Simulation summary

With PBEsol, we obtain for an iron-for-cobalt substitution (site 5 of 5) in RuIr2Co9 (P-6m2) (11.1% Fe doping) a DOS within ~0.4 eV of EF of 1.186 states/eV per atom, a spin polarization around the Fermi energy of -10.69 %, a net magnetic moment of the simulation cell (spin only) of 13.03 μ_B and a maximum local spin moment of 1.724 μ_B.
Calculations on a silicon-for-carbon substitution (5-fold site) in ordered Cs0.5Na0.5C (Pbcm) (1/16 substitution) with r²SCAN+D3(BJ) yield a calculated max. energy gap near EF of 2.687 eV and a calculated E_gap (HOMO-LUMO) of 2.687 eV.
Calculations on LiCaUF8 (I-4) with PBEsol yield a maximum local spin moment of 0.855 μ_B.
Calculations on ordered In0.375Ga0.625P (Amm2) with r2SCAN yield an a of 3.965 Å, a lattice parameter b of 15.87 Å and a lattice parameter c of 11.29 Å.
Calculations on In substituting for Sr in double perovskite Sr2AlTaO6 (Fm-3m) (12.5% In) with HSE06 yield a calculated max. energy gap near EF of 2.266 eV, a calculated E_gap (HOMO-LUMO) of 1.165 eV, a net magnetic moment of the simulation cell (spin only) of 1 μ_B and a maximum local spin moment of 0.491 μ_B.
Calculations on Sc substituting for Ti in HfTi4C5 (I4/m) (1 in 12) with HSE06 yield a DOS within ~0.4 eV of EF of 0.120 states/eV per atom.
Calculations on the (11-20) surface of Y2ScN3 (P-3m1) (6.7 Å film) with LDA yield an electron affinity (EA) of 2.3 eV.
With r2SCAN, we obtain for a lead-for-gallium substitution in Ca3GaO (Pm-3m) (1/7 substitution) a substitution energy E_sub of -1.2 eV.
Calculations on CoPd4Ni3 (P3m1) with PET-OMat-S (machine-learned potential) yield a bulk elastic modulus of 177 GPa.
Calculations on a gallium-for-silicon substitution in a sheet of SiS2 (11.1% Ga doping) with r²SCAN+rVV10 (remark: doubtful) yield a net magnetic moment of the simulation cell (spin only) of 0.500 μ_B and a maximum local spin moment of 0.039 μ_B.
Calculations on InAl3P2SbAs (Cm) with PBEsol yield an average electron effective mass of 0.14 m₀.
With PET-OMat-S (machine-learned potential), we obtain for Ca4As2ClI (C2/m) a volume per atom of 29 A^3/atom.
With r2SCAN, we obtain for Sn substituting for Ti in a sheet of HfZrTi2S8 (1 in 6) an ionisation energy of 6.6 eV.
Calculations on a sodium-for-lithium substitution in K2Li2RhO4 (C2/m) (25% Na doping) with optB86b-vdW yield a net magnetic moment of the simulation cell (spin only) of 2 μ_B and a maximum local spin moment of 0.579 μ_B.
Calculations on Hf2ZrNb2S10 (P3m1) with rVV10 yield a DOS within ~0.4 eV of EF of 0.340 states/eV per atom.
Calculations on HfRhAs(10-10) (P-62m) (5.7-Å-thick slab) with r2SCAN yield an average nearest-neighbour interatomic distance of 2.593 Å, a slab thickness d between the centres of the outermost atoms of 4.232 Å and a minimum distance between any two atoms of 2.476 Å.
Calculations on LuInI6 (C2) with mBEEF yield a calculated Eg of 2.2 eV.
With optB88-vdW, we obtain for the (110) surface of Fe5CoPt4 (Pmmm) (6.5 Å film) a DOS within ~0.2 eV of EF of 0.972 states/eV per atom, a spin polarization around the Fermi energy of -59.85 % and a maximum local spin moment of 3.024 μ_B.
With PBEsol, we obtain for FeRu2Sn3 (Imma) a net magnetic moment μ of 0.5 μB/atom.
With PET-OMAD-S (machine-learned potential), we obtain for Mg2YAu (Cmcm) a polycrystalline shear modulus in the Voigt-Reuss-Hill approximation of 22.51 GPa, an E_VRH of 60.05 GPa, a Hill-averaged Poisson ratio of 0.334, a polycrystalline longitudinal sound velocity of 3.809 km s⁻¹, an isotropic aggregate VS of 1.901 km s⁻¹ and a Debye temperature from elastic constants of 225.6 K.
With HSE06, we obtain for a tungsten-for-molybdenum substitution (site 1 of 2) in ZnMo2O7 (P21) (25% W doping) a calculated max. energy gap near EF of 5.469 eV and a calculated E_gap (HOMO-LUMO) of 5.469 eV.
Calculations on a carbon-for-phosphorus substitution (site 4 of 5) in In5GaP5As (P3m1) (1/20 substitution) with optPBE-vdW yield a calculated E_gap (HOMO-LUMO) of 0.000 eV.
Calculations on substitutional tungsten in Pd (Fm-3m) (1/27 substitution) with HSE06 yield a substitution energy E_sub of -2.1 eV.
With PBEsol, we obtain for BaIrRhP2 (I-4m2) an enthalpy of formation of -1.0 eV per atom.